DFT results

Q: What does HSE06 on r²SCAN geometries give for a Ga atom (bonded to 4 O; 2.36 Å from the defect) at an O vacancy holding one H (charge -1; as H on metal; the missing O was bonded to 3 Ga; nearest metals Ga at 1.8 Å, Ga at 2.4 Å, Ga at 2.5 Å, Ga at 2.6 Å and Zn at 3.0 Å) in gallium zinc oxide (amorphous, 2 Ga per 1 Zn) (remark: such values missed their lab check; a learned potential made the glass; metals trap two of the electrons, and in HSE06 such forms are almost never as stable as charge +1)?
A: The quadrupole interaction constant C_Q of the ⁷¹Ga nucleus is 28.1 MHz.

Q: What does DFT-r2SCAN give for a Ga atom (bonded to 4 O; 3.98 Å from the defect) at an O vacancy holding one H (charge +1; as H on metal; the missing O was bonded to 2 In and 1 Ga; nearest metals Ga at 1.7 Å, In at 2.1 Å, In at 2.8 Å, Ga at 3.1 Å and Ga at 3.2 Å) in indium gallium oxide (amorphous, 1 In per 1 Ga) (remark: such values missed their lab check; a learned potential made the glass)?
A: The quadrupole interaction constant C_Q of the ⁷¹Ga nucleus is -9.3 MHz and the EFG tensor asymmetry is 0.38.

Task: estimate the DFT-r2SCAN result for a Ga atom (with a share of the trapped electrons; neighbours O at 1.92, 2.01 and 2.09 Å; nearest metal Zn at 2.44 Å; 1.55 Å from the defect) at an O vacancy (charge 0; the missing O was bonded to 2 Ga and 1 Zn; nearest metals Zn at 1.5 Å, Ga at 1.5 Å, Ga at 2.6 Å, In at 3.3 Å and In at 3.8 Å) in InGaZnO4 in a low-density amorphous state at 5.24 g/cm³ (remark: such values missed their lab check; a learned potential made the glass; includes a lasting rearrangement of the glass).
Answer: quadrupole interaction constant C_Q of the ⁷¹Ga nucleus -36.5 MHz and EFG tensor asymmetry 0.23

Q: What does DFT-r2SCAN give for a Ga atom (bonded to 5 O; to 4 O without the defect; 3.51 Å from the defect) at an O vacancy holding one H (charge +1; as H on metal; the missing O was bonded to 1 Ga and 2 Zn; nearest metals Ga at 1.9 Å, Zn at 2.0 Å, Zn at 2.8 Å, Zn at 3.0 Å and Zn at 3.3 Å) in amorphous 2:1:1 indium-gallium-zinc oxide (remark: such values missed their lab check; a learned potential made the glass; the sign means little, as η is near 1)?
A: The quadrupole interaction constant C_Q of the ⁷¹Ga nucleus is 12.8 MHz and the EFG tensor asymmetry is 0.99.

Task: estimate the DFT-r2SCAN result for a Ga atom (with a share of the trapped electrons; neighbours O at 1.89, 1.94 and 1.95 Å; nearest metal Ga at 2.37 Å; 3.26 Å from the defect) at interstitial H (charge -1; as a hydroxyl; nearest metals Ga at 2.4 Å, Ga at 2.7 Å, Ga at 2.8 Å, Ga at 2.9 Å and Ga at 3.1 Å) in Ga2O3 in the amorphous state (remark: such values missed their lab check; a learned potential made the glass; metals trap two of the electrons, and in HSE06 such forms are almost never as stable as charge +1; the sign means little, as η is near 1).
Answer: quadrupole interaction constant C_Q of the ⁷¹Ga nucleus -22.1 MHz and EFG tensor asymmetry 1

Task: estimate the DFT-r2SCAN result for a Ga atom (bonded to 4 O; 2.53 Å from the defect) at an O vacancy (charge +2; the missing O was bonded to 1 In, 1 Ga and 1 Zn; nearest metals In at 2.2 Å, Ga at 2.5 Å, Zn at 2.7 Å, Zn at 3.0 Å and Ga at 3.8 Å) in amorphous 1:3:2 indium-gallium-zinc oxide (remark: such values missed their lab check; a learned potential made the glass; includes a lasting rearrangement of the glass; the sign means little, as η is near 1).
Answer: quadrupole interaction constant C_Q of the ⁷¹Ga nucleus 19.1 MHz and EFG tensor asymmetry 0.96

Q: What does LAK on r²SCAN geometries give for a Ga atom (bonded to 5 O at 1.86 to 1.97 Å) in amorphous Ga-Zn oxide (Ga:Zn = 1:1) (defect-free, quenched sample 1) (remark: such values missed their lab check; a learned potential made the glass)?
A: The quadrupole interaction constant C_Q of the ⁷¹Ga nucleus is 13.4 MHz.

Task: estimate the DFT-r2SCAN result for a Ga atom (bonded to 4 O at 1.79 to 1.86 Å) in gallium zinc oxide (amorphous, 5 Ga per 1 Zn) (pristine, quenched model 2) (remark: such values missed their lab check; a learned potential made the glass).
Answer: quadrupole interaction constant C_Q of the ⁷¹Ga nucleus -14.8 MHz and EFG tensor asymmetry 0.43

Q: What does HSE06 on r²SCAN geometries give for a Ga atom (bonded to 4 O; 3.91 Å from the defect) at interstitial H (charge -1; as H on metal; nearest metals In at 1.9 Å, In at 1.9 Å, Ga at 2.7 Å, Ga at 2.8 Å and Ga at 3.3 Å) in indium gallium oxide (amorphous, 1 In per 2 Ga) (remark: such values missed their lab check; a learned potential made the glass; usually not the lowest form at this charge)?
A: The quadrupole interaction constant C_Q of the ⁷¹Ga nucleus is 14.1 MHz.

Q: What does HSE06 on r²SCAN geometries give for a Ga atom (bonded to 4 O; 3.81 Å from the defect) at an O vacancy (charge 0; the missing O was bonded to 4 Ga; nearest metals Ga at 1.3 Å, Ga at 1.6 Å, Ga at 2.3 Å, Ga at 2.3 Å and Ga at 3.4 Å) in indium gallium oxide (amorphous, 1 In per 5 Ga) (remark: such values missed their lab check; a learned potential made the glass)?
A: The quadrupole interaction constant C_Q of the ⁷¹Ga nucleus is 23.1 MHz.

Q: What does DFT-r2SCAN give for a Ga atom (bonded to 4 O; 3.18 Å from the defect) at an O vacancy holding two H (charge 0; as two H on metals; the missing O was bonded to 1 In and 3 Zn; nearest metals Zn at 1.9 Å, Zn at 2.1 Å, Zn at 2.3 Å, In at 2.6 Å and Zn at 3.1 Å) in amorphous In-Ga-Zn oxide (In:Ga:Zn = 1:1:4) (remark: such values missed their lab check; a learned potential made the glass)?
A: The quadrupole interaction constant C_Q of the ⁷¹Ga nucleus is 11.3 MHz and the EFG tensor asymmetry is 0.39.

Task: estimate the DFT-r2SCAN result for a Ga atom (with a share of the trapped electrons; neighbours O at 1.84, 1.85 and 2.02 Å; nearest metal Ga at 2.51 Å; 1.67 Å from the defect) at an O vacancy (charge 0; the missing O was bonded to 1 In, 2 Ga and 1 Zn; nearest metals Ga at 1.7 Å, Ga at 1.7 Å, Zn at 1.8 Å, In at 2.7 Å and Ga at 3.2 Å) in amorphous In-Ga-Zn oxide (In:Ga:Zn = 1:3:6) (remark: such values missed their lab check; a learned potential made the glass).
Answer: quadrupole interaction constant C_Q of the ⁷¹Ga nucleus 29.7 MHz and EFG tensor asymmetry 0.25

Q: What does DFT-r2SCAN give for a Ga atom (bonded to 5 O; to 6 O without the defect; 2.25 Å from the defect) at an O vacancy holding one H (charge -1; as H on metal; the missing O was bonded to 3 Ga; nearest metals Ga at 1.8 Å, Ga at 2.0 Å, Ga at 2.3 Å, In at 2.8 Å and Ga at 2.9 Å) in amorphous 1:4:1 indium-gallium-zinc oxide (remark: such values missed their lab check; a learned potential made the glass; metals trap two of the electrons, and in HSE06 such forms are almost never as stable as charge +1; includes a lasting rearrangement of the glass)?
A: The quadrupole interaction constant C_Q of the ⁷¹Ga nucleus is -15.6 MHz and the EFG tensor asymmetry is 0.53.

Task: estimate the LAK on r²SCAN geometries result for a Ga atom (bonded to 5 O; 2.75 Å from the defect) at an O vacancy (charge +2; the missing O was bonded to 1 In and 2 Ga; nearest metals Ga at 2.1 Å, In at 2.3 Å, Ga at 2.8 Å, In at 3.4 Å and Ga at 3.4 Å) in indium gallium oxide (amorphous, 3 In per 1 Ga) (remark: such values missed their lab check; a learned potential made the glass; includes a lasting rearrangement of the glass).
Answer: quadrupole interaction constant C_Q of the ⁷¹Ga nucleus 31.5 MHz

Task: estimate the HSE06 on r²SCAN geometries result for a Ga atom (bonded to 4 O; 2.83 Å from the defect) at an O vacancy (charge 0; the missing O was bonded to 2 In and 1 Zn; nearest metals In at 1.6 Å, In at 2.3 Å, Ga at 2.8 Å, Zn at 2.9 Å and Ga at 3.4 Å) in amorphous 3:2:1 indium-gallium-zinc oxide (remark: such values missed their lab check; a learned potential made the glass).
Answer: quadrupole interaction constant C_Q of the ⁷¹Ga nucleus -18.1 MHz

Task: estimate the HSE06 on r²SCAN geometries result for a Ga atom (with a share of the trapped electrons; neighbours O at 1.89, 1.94, 1.95 and 2.07 Å; nearest metal In at 2.75 Å; 1.75 Å from the defect) at an O vacancy (charge 0; the missing O was bonded to 1 In and 2 Ga; nearest metals In at 1.6 Å, Ga at 1.7 Å, Ga at 2.1 Å, Ga at 3.5 Å and Ga at 3.7 Å) in amorphous In-Ga-Zn oxide (In:Ga:Zn = 1:2:1) (remark: such values missed their lab check; a learned potential made the glass).
Answer: quadrupole interaction constant C_Q of the ⁷¹Ga nucleus 22.4 MHz and EFG tensor asymmetry 0.15

Task: estimate the r²SCAN with semicore states result for a Ga atom (bonded to 5 O at 1.85 to 2.12 Å) in amorphous In-Ga-Zn oxide (In:Ga:Zn = 2:2:1) (defect-free, quenched sample 4) (remark: such values missed their lab check; a learned potential made the glass).
Answer: quadrupole interaction constant C_Q of the ⁷¹Ga nucleus -15.0 MHz

Q: What does LAK on r²SCAN geometries give for a Ga atom (bonded to 4 O; 3.37 Å from the defect) at interstitial H (charge -1; as H on metal; nearest metals Zn at 1.6 Å, Zn at 2.7 Å, Zn at 2.8 Å, Zn at 3.0 Å and Zn at 3.2 Å) in amorphous Ga-Zn oxide (Ga:Zn = 1:5) (remark: such values missed their lab check; a learned potential made the glass; usually not the lowest form at this charge; includes a lasting rearrangement of the glass)?
A: The quadrupole interaction constant C_Q of the ⁷¹Ga nucleus is 15.7 MHz.

Q: What does DFT-r2SCAN give for a Ga atom (with a share of the trapped electrons; neighbours O at 1.82, 1.86 and 1.91 Å; nearest metal In at 2.71 Å; 1.48 Å from the defect) at an O vacancy (charge 0; the missing O was bonded to 1 In, 1 Ga and 2 Zn; nearest metals Ga at 1.5 Å, In at 2.0 Å, Zn at 2.1 Å, Zn at 2.8 Å and Zn at 2.9 Å) in amorphous 5:1:6 indium-gallium-zinc oxide (remark: such values missed their lab check; a learned potential made the glass)?
A: The quadrupole interaction constant C_Q of the ⁷¹Ga nucleus is 13.5 MHz and the EFG tensor asymmetry is 0.28.

Task: estimate the HSE06 on r²SCAN geometries result for a Ga atom (bonded to 6 O; 3.51 Å from the defect) at interstitial H (charge -1; as H on metal; nearest metals In at 1.8 Å, In at 2.7 Å, In at 2.7 Å, In at 3.1 Å and In at 3.1 Å) in amorphous 10:1:1 indium-gallium-zinc oxide (remark: such values missed their lab check; a learned potential made the glass; usually not the lowest form at this charge).
Answer: quadrupole interaction constant C_Q of the ⁷¹Ga nucleus 23.4 MHz

Task: estimate the DFT-r2SCAN result for a Ga atom (bonded to 4 O; to 5 O without the defect; 2.98 Å from the defect) at interstitial H (charge -1; as a hydroxyl; nearest metals Zn at 2.5 Å, In at 2.8 Å, In at 2.8 Å, Ga at 3.0 Å and Ga at 3.1 Å) in amorphous In-Ga-Zn oxide (In:Ga:Zn = 4:1:1) (remark: such values missed their lab check; a learned potential made the glass; it may ionize in a larger cell; metals trap two of the electrons, and in HSE06 such forms are almost never as stable as charge +1).
Answer: quadrupole interaction constant C_Q of the ⁷¹Ga nucleus 22.0 MHz and EFG tensor asymmetry 0.35

Task: estimate the DFT-r2SCAN result for a Ga atom (bonded to 4 O; 3.44 Å from the defect) at an O vacancy holding one H (charge +1; as H on metal; the missing O was bonded to 2 In and 2 Zn; nearest metals Zn at 1.9 Å, In at 2.1 Å, In at 2.5 Å, Zn at 3.0 Å and Ga at 3.4 Å) in amorphous 1:1:2 indium-gallium-zinc oxide (remark: such values missed their lab check; a learned potential made the glass).
Answer: quadrupole interaction constant C_Q of the ⁷¹Ga nucleus 16.1 MHz and EFG tensor asymmetry 0.57